Calculated properties

1. amorphous InGaZnO4 cooled from the melt at 3 K/ps, O atom (bonded to 2 In and 2 Zn; 2.88 Å from the defect) at interstitial H (charge -1; as H on metal; nearest metals In at 1.9 Å, Zn at 1.9 Å, Zn at 2.5 Å, In at 3.2 Å and In at 3.3 Å): r2SCAN (remark: such values missed their lab check; a learned potential made the glass; usually not the lowest form at this charge; includes a lasting rearrangement of the glass) quadrupole coupling C_Q of ¹⁷O 3.50 MHz, field-gradient asymmetry η 0.47